Computed values

## orthorhombic PdF$_4$ (space group Fdd2)
r2SCAN shifted to the HSE06 gap results
refractive index n (λ → ∞): 1.99
ion-clamped dielectric constant: 3.97
index of refraction at 589 nm: 2.10
long-wavelength Δn: 0.091
Δn at 589 nm: 0.136
Abbe number: 9.6

## Pt5GaP (space group P4/mmm)
DFT-r2SCAN results
average partial charge on platinum by Bader partitioning: -0.27 e
average partial charge on gallium by Bader partitioning: 1.03 e
average partial charge on phosphorus by Bader partitioning: 0.32 e

## tetragonal Sr$_2$IrAu$_3$Ga$_4$ (space group P-4m2)
DFT-r2SCAN results
Ga 4p electron count per atom (filled states): 2.4
occupied Ga 4p band center relative to the Fermi level: -3.16 eV

## BaCo4Sn12 (space group Im-3)
DFT-r2SCAN results
Fermi-level DOS projected onto Ba 5d orbitals (per eV per Ba atom): 0.28
Fermi-level DOS projected onto Co 3d orbitals (per eV per Co atom): 0.85
Fermi-level DOS projected onto Sn 5s orbitals (per eV per Sn atom): 0.036
Fermi-level DOS projected onto Sn 5p orbitals (per eV per Sn atom): 0.29